| compound | symmetry | case | method | result |
|---|---|---|---|---|
| Pb3ZnSTe3 | R3m, #160 | keeping the Hg3ZnSTe3 lattice | PET-OMAD-S (machine-learned potential) | min. optical phonon freq. at Γ (imag. as negative) -45.87 1/cm |
| Sc4HfCu | P4/mmm | - | DFT-PBEsol | DOS within ~0.2 eV of EF 1.284 states/eV per atom; polycrystalline shear modulus in the Voigt-Reuss-Hill approximation 37.61 GPa; aggregate Young's modulus Y (VRH) 95.69 GPa; second-order elastic constant C11 124.5 GPa; second-order elastic constant C12 36.03 GPa; second-order elastic constant C13 50.15 GPa |
| Cu2Se | C2/m | - | r2SCAN+D3(BJ) | DOS within ~0.2 eV of EF 0.144 states/eV per atom |
| Cr3MnSn2 | P4mm, #99 | - | DFT (LDA) | cell volume per atom 13.5 Å3/atom |